Simulation summary

* Ba2SrIn2 (space group C2/m, monoclinic): r2SCAN formation energy per atom -0.47 eV per atom
* HfTi3C2Se2 (space group P3m1, trigonal): r2SCAN formation energy per atom -1.23 eV per atom
* W2CoRh5 (space group Amm2, orthorhombic): r2SCAN formation energy per atom -0.22 eV per atom
* C15H20O2 (space group Cc, monoclinic): r²SCAN+rVV10 formation energy per atom -0.19 eV per atom
* Cs2Ge2S5 (space group C2/c, monoclinic): r²SCAN+rVV10 formation energy per atom -0.95 eV per atom
* Ti7Zn (space group I4/mmm, tetragonal): r2SCAN formation energy per atom -0.02 eV per atom
* K3Mg2PuCl9 (space group P-3m1): r²SCAN+U formation energy per atom -2.17 eV per atom
* LiHP2O6 (space group C2/c): r2SCAN formation energy per atom -2.15 eV per atom
* K3In(IO3)6 (space group P-1, triclinic): r2SCAN formation energy per atom -0.84 eV per atom
* HfZrRu2 (space group Fm-3m): r2SCAN formation energy per atom -0.79 eV per atom
* Sr2SmCu2GaO7 (space group Ima2, orthorhombic): r²SCAN+U formation energy per atom -2.42 eV per atom
* Y2RuIrZn (space group Imm2, orthorhombic): r2SCAN formation energy per atom -0.61 eV per atom
* Ca2Ni3Si2 (space group C2/m): r2SCAN formation energy per atom -0.52 eV per atom
* LaAlV2O8 (space group P-3m1): r2SCAN formation energy per atom -3.03 eV per atom
* BaMoO4Cl (space group C2/m): r²SCAN+rVV10 formation energy per atom -2.32 eV per atom
* Ta2Ir2InSb (space group I-42d, tetragonal): r2SCAN formation energy per atom -0.56 eV per atom
* SrPd4Zn2Al (space group R-3m, rhombohedral): r2SCAN formation energy per atom -0.65 eV per atom
* AgCd2ZnF8 (space group P-1, triclinic): r2SCAN formation energy per atom -2.18 eV per atom
* BaMgIn2Sn (space group Imm2): r2SCAN formation energy per atom -0.50 eV per atom
* OsBr5 (space group P-1, triclinic): r²SCAN+rVV10 formation energy per atom -0.21 eV per atom
* MoRuP2 (space group P63/mmc, hexagonal): r2SCAN formation energy per atom -0.57 eV per atom
* K10Be4O9 (space group P-1): r2SCAN formation energy per atom -1.90 eV per atom
* La6Co3Te (space group P21/m, monoclinic): r2SCAN formation energy per atom -0.31 eV per atom
* U4Os7Ge6 (space group Im-3m): r2SCAN formation energy per atom -0.43 eV per atom